compound; system; functional; remark; initial-state ΔBE(O 1s) vs. the O mean in the defect-free film [eV]; ΔE_B(O 1s, initial state) with respect to the same site in the defect-free cell [eV]
amorphous InGaZnO4 (cooled at 3 K/ps); "O atom (bonded to 1 In, 1 Ga and 1 Zn; 3.03 Å from the defect) at an O vacancy holding two H (charge +2; as one H on metal and a hydroxyl; the missing O was bonded to 1 In, 1 Ga and 2 Zn; nearest metals Ga at 1.9 Å, Zn at 2.1 Å, Zn at 2.5 Å, In at 2.6 Å and Ga at 3.5 Å)"; r2SCAN; "not checked against measurements; a learned potential made the glass; includes a lasting rearrangement of the glass; without the cell's charged background, about 0.2 eV higher per unit of positive charge; with the core hole its sign may differ"; 0.49; 0.18
amorphous In-Ga-Zn oxide (In:Ga:Zn = 3:1:2); "O atom (bonded to 3 In; to 3 In and 1 Zn without the defect; 2.46 Å from the defect) at an O vacancy holding one H (charge -1; as H on metal; the missing O was bonded to 2 In and 1 Ga; nearest metals Ga at 1.8 Å, In at 2.2 Å, In at 2.4 Å, Ga at 3.4 Å and Zn at 3.5 Å)"; r2SCAN; "not checked against measurements; a learned potential made the glass; it may ionize in a larger cell; metals trap two of the electrons, and in HSE06 such forms are almost never as stable as charge +1; without the cell's charged background, about 0.2 eV higher per unit of positive charge; with the core hole its sign may differ"; -0.40; 0.11